With HSE06, we obtain for cubic ZrO2 (Fm-3m) a theoretical VBM–CBM gap of 5.0 eV. When it is measured, the band gap is 5.8 eV (cubic fluorite, indirect).
Calculations on Bi2MgTiO6 (R3) with HSE06 yield a theoretical VBM–CBM gap of 4.0 eV.